We ran r²SCAN+rVV10 on the etch step (*Si)2SiBr2 + HF(g) → (*Si)SiBr2F + *SiH (HF breaking the Si-Si back bond; once the site has reacted with 1 Br2) on Si(100)-(2×1), with one Br on each dimer atom (1.18 nm² cell) (remark: includes the strain of a crowded layer; one ligand starts as a bridge to another atom) and found that its change in the cell's outward dipole (at the transition state, from the surface before the step) is -0.04 e Å, its Hirshfeld charge of the reacting F atom (at the transition state) is -0.10 e, its Hirshfeld charge of the reacting H atom (at the transition state) is 0.05 e and its change in the cell's outward dipole (with the products adsorbed, from the surface before the step) is 0.00 e Å. We ran r²SCAN+rVV10 on the reaction O-H* + Si2Cl6 + NH3 → O-Si(SiCl3)Cl2* + NH3·HCl (first ligand exchange; SiCl3 = trichlorosilyl) on (101) face of α-cristobalite (SiO2) bearing 4.9 single silanols (≡Si–OH) per square nanometre (lateral cell size 1.63 nm²) (remark: the saddle covers only part of the step) and found that its change in the cell's outward dipole (at the transition state, from the surface before the step) is 0.06 e Å, its Hirshfeld charge of the reacting O atom (at the transition state) is -0.32 e, its Hirshfeld charge of the reacting H atom (at the transition state) is 0.09 e, its Hirshfeld charge of the reacting Si atom (at the transition state) is 0.29 e and its Hirshfeld charge of the reacting Cl atom (at the transition state) is -0.04 e.